TS1 for In–O bond cleavage in In(OH)F(H2O)-OIn(OH)2(H2O) (In2O3 cluster model) by aqueous HF2⁻ (3 further explicit waters, etchant at 1 mol/L, a path on which the metal first binds the new group; at this point: In-F forms) was studied in B3LYP-D4/C-PCM, where its In–O_LG distance (LG: leaving group) equals 2.152 Å, its magnitude of the imaginary frequency ν‡ equals 107 cm-1, its In-F distance (forming bond) equals 2.826 Å and its angle of the bond being formed to the leaving-group bond equals 96 deg.

Within B3LYP-D4/C-PCM, the second transition state in the aqueous cleavage of the In-O bond of In(OH)2(H2O)-OGa(OH)2(H2O) (a cluster model of an oxide of In, Ga, Zn or Sn, such as IGZO or ITO) by HF with H3O⁺ (3 further explicit waters, etchant at 1 mol/L, its parts already together, a path on which the metal first binds the new group; at this point: In-O breaks) is found to have an In–O_LG distance (LG: leaving group) of 2.732 Å and a magnitude of the imaginary frequency ν‡ of 91 cm-1.